SnGe2Sb2Te6 (space group R3m) by rVV10 → DOS near E_F (about ±0.4 eV) 0.259 states/eV per atom, Voigt–Reuss–Hill shear modulus 17.56 GPa, Young's modulus E in the Hill approximation 44.58 GPa, stiffness matrix element C11 64.22 GPa, stiffness matrix element C12 23.90 GPa, stiffness matrix element C13 21.83 GPa
Al4CoNi (space group P2/m) by PBEsol → DOS near E_F (about ±0.4 eV) 0.292 states/eV per atom, maximum phonon frequency at Γ (simulation cell) 458.8 1/cm
BaAlAs2O8 (space group P-3m1), at the lattice parameters of BaAlP2O8 by PBEsol → DOS near E_F (about ±0.4 eV) 0.534 states/eV per atom
TiGaB (space group P-6m2) by MS0 → DOS near E_F (about ±0.4 eV) 0.215 states/eV per atom
SrCaCu4Si4 (space group Cmmm) by PBEsol → DOS near E_F (about ±0.4 eV) 0.323 states/eV per atom, Voigt–Reuss–Hill shear modulus 61.46 GPa, Young's modulus E in the Hill approximation 152.7 GPa, maximum phonon frequency at Γ (simulation cell) 389.3 1/cm, ΔE_mix vs. I4/mmm SrCu2Si2 and I4/mmm CaCu2Si2 4.501 meV per atom, VRH Poisson's ratio 0.242
RuCuAl4 (space group P4/mcc) by PBEsol → DOS near E_F (about ±0.4 eV) 0.545 states/eV per atom
NbVN2 (space group Pmm2), SL with (m, n) = (1, 1) by rev-vdW-DF2 → DOS near E_F (about ±0.4 eV) 0.192 states/eV per atom
ZrSe (space group P4/nmm) by r2SCAN+D3(BJ) → DOS near E_F (about ±0.4 eV) 0.555 states/eV per atom, maximum phonon frequency at Γ (simulation cell) 241.3 1/cm